Simulation summary

gaseous ScBr (name: scandium monobromide) was studied in ωB97X-D3(BJ) (remark: a ground state's spin is unsure), where its zero-point energy equals 0.019 eV and its harmonic wavenumber (ω_e) equals 314 cm^-1.

Within LAK on r2SCAN geometries, an O atom (bonded to 1 Ga and 2 Zn; 2.03 Å from the defect) at an O vacancy (charge +2; the missing O was bonded to 1 In, 1 Ga and 1 Zn; nearest metals Zn at 2.1 Å, Ga at 2.4 Å, In at 2.5 Å, In at 3.0 Å and Zn at 3.0 Å) in amorphous 4:2:3 indium-gallium-zinc oxide (remark: such values missed their lab check; a learned potential made the glass) is found to have a NQCC C_Q for ¹⁷O of 5.21 MHz.

Within r2SCAN+rVV10 on rev-vdW-DF2 geometries, an ordered monolayer of the carboxylic acid C12H22O2 (R-COOH → RCOO* + H*, R = undec-10-enyl, H* on a surface anion) on clean (0001) facet of α-phase Al2O3 (areal density 5.11 nm⁻², 1-molecule supercell) (remark: this kind of calculation missed its lab check; such changes were mostly too negative) is found to have a WF shift vs. uncoated substrate (flat-band vacuum-level step) of 0.05 eV.

An O atom (neighbours Ga at 1.83 Å (which has 4 O), Ga at 1.90 Å (3 O), Ga at 1.94 Å (5 O); 2.32 Å from the defect) at an O vacancy holding two H (charge +1; as H2; the missing O was bonded to 4 Ga; nearest metals Ga at 1.9 Å, Ga at 2.2 Å, Ga at 2.3 Å, Ga at 2.3 Å and Ga at 3.3 Å) in amorphous In-Ga mixed oxide with a molar In-to-Ga ratio of 1:2 was studied in LAK on r2SCAN geometries (remark: a learned potential made the glass; this form is never the stable one in HSE06), where its s contribution to the local spin moment in the PAW sphere equals 0.004 electrons and its atomic p spin population (PAW sphere) equals 0.056 electrons.

a free-standing (111) film of 5 cation layers cut from monoclinic (P21/c) Hf0.5Zr0.5O2 (Hf and Zr in alternate planes, with 2 × (O replaced by NH) on each face per 49 Å² cell) was studied in r2SCAN+rVV10 (remark: not checked against measurements), where its mean bond distance from surface O to its 3 nearest-neighbor cations equals 2.16 Å, its average Bader charge of surface O_3c equals -1.34 e, its mean bond distance from surface O to its 4 nearest-neighbor cations equals 2.21 Å and its average Bader charge of surface O_4c equals -1.34 e.

Within PBEsol, wurtzite-phase GaN in which 4.17% vacancies on the cation sublattice are compensated by 4.17% vacancies on the nitrogen sublattice (relaxed lattice, Ga46N46 simulation cell) (remark: the same calculation in r2SCAN+rVV10 missed its lab check) is found to have an ε∞ (E ⊥ c) of 6.15 and an ε_∞,∥ of 6.18.

Within ωB97M-V//ωB97X-D3(BJ), the gas-phase dissociation GeH3(SiMe3)⁺ → GeH3⁺ + SiMe3 (remark: not checked against measurements) is found to have a dissociation energy D_0 of 2.71 eV.

Within LDA, P42/nmc tetragonal HfO2 containing 12.5% lanthanum and 12.5% niobium on the metal sites (relaxed lattice parameters and positions (zero stress), one Hf24La4Nb4O64 SQS, no configurational averaging) (remark: the same calculation in r2SCAN+rVV10 missed its lab check; the tetragonal cell is distorted, and is tetragonal only on average) is found to have a tr(ε^S)/3 (static, relative) of 35.9, a lowest principal static dielectric constant at constant strain of 26.8, an intermediate principal static dielectric constant at constant strain of 39.2 and a maximum principal value of the clamped static dielectric tensor (constant strain) of 41.6.